DFT results

| formula | space group | functional | average volume of gold atoms by Bader partitioning [Å3] | average volume of tellurium atoms by Bader partitioning [Å3] | average volume of fluorine atoms by Bader partitioning [Å3] |
|---|---|---|---|---|---|
| AuTe2F | Cm | r2SCAN+rVV10 | 24.6 | 28.8 | 15.6 |